Computed values

crystal & symmetry & functional & result \\
\hline
Ag$_{2}$AsBaTe$_{4}$ & I222 & r²SCAN+rVV10 & average volume of silver atoms by Bader partitioning 23.6 Å³; average volume of barium atoms by Bader partitioning 28.4 Å³; average volume of arsenic atoms by Bader partitioning 22.8 Å³; average volume of tellurium atoms by Bader partitioning 39.4 Å³ \\
orthorhombic ordered FrI0.75Cl0.25 & Cmmm & r²SCAN+rVV10 & average volume of francium atoms by Bader partitioning 47.3 Å³; average volume of iodine atoms by Bader partitioning 62.7 Å³; average volume of chlorine atoms by Bader partitioning 43.2 Å³ \\
Y2Ag3AuAl4 & P-4m2 & r²SCAN & average volume of yttrium atoms by Bader partitioning 17.1 Å³; average volume of silver atoms by Bader partitioning 29.1 Å³; average volume of gold atoms by Bader partitioning 29.7 Å³; average volume of aluminum atoms by Bader partitioning 11.6 Å³ \\
PaHTeS & R3m & r²SCAN+rVV10 & average volume of protactinium atoms by Bader partitioning 18.7 Å³; average volume of hydrogen atoms by Bader partitioning 6.0 Å³; average volume of tellurium atoms by Bader partitioning 36.5 Å³; average volume of sulfur atoms by Bader partitioning 28.0 Å³ \\
CsMnGa$_{2}$(PO$_{4}$)$_{3}$·2H$_{2}$O & C2/c & r²SCAN+U & average volume of cesium atoms by Bader partitioning 34.3 Å³; average volume of manganese atoms by Bader partitioning 10.3 Å³; average volume of gallium atoms by Bader partitioning 7.8 Å³; average volume of hydrogen atoms by Bader partitioning 1.8 Å³; average volume of phosphorus atoms by Bader partitioning 2.8 Å³; average volume of oxygen atoms by Bader partitioning 15.7 Å³ \\
C$_{6}$H$_{14}$Cr$_{3}$N$_{2}$O$_{10}$ & P-1 & r²SCAN+U+rVV10 & average volume of nitrogen atoms by Bader partitioning 8.7 Å³; average volume of hydrogen atoms by Bader partitioning 4.7 Å³; average volume of chromium atoms by Bader partitioning 7.3 Å³; average volume of carbon atoms by Bader partitioning 7.6 Å³; average volume of oxygen atoms by Bader partitioning 16.9 Å³ \\
ordered IrIn$_{0.5}$Ga$_{0.5}$ & P4/mmm & r²SCAN & average volume of iridium atoms by Bader partitioning 18.8 Å³; average volume of indium atoms by Bader partitioning 14.0 Å³; average volume of gallium atoms by Bader partitioning 9.7 Å³ \\
cubic double perovskite Ba$_{2}$CaO$_{6}$Os & - & r²SCAN & average volume of barium atoms by Bader partitioning 22.9 Å³; average volume of calcium atoms by Bader partitioning 10.6 Å³; average volume of osmium atoms by Bader partitioning 9.7 Å³; average volume of oxygen atoms by Bader partitioning 13.4 Å³ \\